Simulation summary

the CFClBr⁺ + F + 2e⁻ channel in electron ionization of gaseous CF2ClBr was studied in ωB97M-V//ωB97X-D3(BJ), where its reaction threshold energy from thermochemistry at 0 K equals 12.93 eV.